Computed values

Calculations on hcp Hf (space group P63/mmc) (+1% biaxial strain in the (10-10) plane) with hybrid DFT (HSE06) yield a lowest optical phonon at the zone centre (negative if imaginary) of 37.44 cm⁻¹.
With DFT (PBEsol), we obtain for Sb2ScAlO6 (space group R3m, rhombohedral) a lowest optical phonon at the zone centre (negative if imaginary) of 41.25 cm⁻¹, a mean electronic relative permittivity of 5.110, a long-wavelength refractive index (mean over directions) of 2.260 and a birefringence (extraordinary less ordinary index) of -0.112.
Calculations on N (elemental nitrogen) (space group P-1, triclinic) with r2SCAN+D3(BJ) yield a lowest optical phonon at the zone centre (negative if imaginary) of 54.82 cm⁻¹.
With DFT (PBEsol), we obtain for MgCd3S2Se2 (space group R3m, rhombohedral) a lowest optical phonon at the zone centre (negative if imaginary) of 30.59 cm⁻¹.
With DFT (PBEsol), we obtain for GeSi3C3Sn (space group Pm) a lowest optical phonon at the zone centre (negative if imaginary) of 79.83 cm⁻¹.
Calculations on Ta2Mg2O7 (space group C2/m, monoclinic) with MACE-MPA-0 (machine-learned potential) yield a lowest optical phonon at the zone centre (negative if imaginary) of 51.31 cm⁻¹.
With r2SCAN+D3(BJ), we obtain for ZrS2 (space group R-3m) (-0.5% biaxial strain in the (0001) plane) a lowest optical phonon at the zone centre (negative if imaginary) of 20.72 cm⁻¹.
Calculations on MgAg2Zn3 (space group P6/mmm) with DFT (r2SCAN) yield a lowest optical phonon at the zone centre (negative if imaginary) of 18.04 cm⁻¹.